[hybrid DFT (HSE06)] BaCo2Ga9 (P6/mmm), neutral Ga vacancy (2-fold site), 24-atom cell, from the pure elements (remark: doubtful: it includes the strain energy of another functional's geometry): formation energy = 2.06 eV
[DFT (r2SCAN)] Hf3Zr3In (#176), neutral vacant hafnium site, 28-atom cell, chemical potentials of the pure elements: formation energy = 2.24 eV
[DFT (r2SCAN)] cubic FeZrF6, neutral vacant fluorine site, 32-atom cell, chemical potentials of the pure elements (remark: doubtful: the run may have ended in a false, metastable or unconverged electronic or spin state): formation energy = 5.21 eV
[BEEF-vdW] Al4B3P3As4 (#160), neutral phosphorus-on-arsenic antisite (site 4 of 4), 56-atom cell, chemical potentials of the pure elements (remark: doubtful: it includes the strain energy of another functional's geometry): formation energy = -0.82 eV
[DFT-PBEsol] NiAl7 (Fm-3m), neutral Al vacancy (next to 10 Al and 2 Ni), 64-atom cell, Al-rich: formation energy = 0.85 eV
[BEEF-vdW] LaScO3 (#187), neutral vacant lanthanum site, 45-atom cell, chemical potentials of the pure elements (remark: doubtful: it includes the strain energy of another functional's geometry): formation energy = 8.03 eV
[DFT (LDA)] ordered Sc0.375In0.375Ga0.25N (#8), neutral vacant gallium site (5-fold site), 48-atom cell, chemical potentials of the pure elements (remark: doubtful: it includes the strain energy of another functional's geometry): formation energy = 4.20 eV
[hybrid DFT (HSE06)] In4GaAl3N8 (Cm), neutral Al vacancy (site 2 of 3), 32-atom cell, from the pure elements (remark: doubtful: it includes the strain energy of another functional's geometry): formation energy = 8.95 eV
[hybrid DFT (HSE06)] BaRu2BP (#107), neutral interstitial boron, 25-atom cell, chemical potentials of the pure elements (remark: doubtful: it includes the strain energy of another functional's geometry): formation energy = 2.39 eV
[DFT (LDA)] Ba2Ag4Sn3Bi (#115), neutral silver-on-tin antisite (5-fold site), 30-atom cell, chemical potentials of the pure elements (remark: doubtful: it includes the strain energy of another functional's geometry): formation energy = 1.25 eV
[hybrid DFT (HSE06)] ordered Sn0.4Ge0.6 (#8), neutral interstitial oxygen atom, 30-atom host supercell, Sn-rich regime (remark: doubtful: it includes the strain energy of another functional's geometry): formation energy = -1.58 eV
[SCAN] ordered Sn0.3Ge0.7 (#119), neutral vacant tin site (next to 4 Sn), 30-atom host supercell, Ge-rich regime (remark: doubtful: it includes the strain energy of another functional's geometry): formation energy = 0.54 eV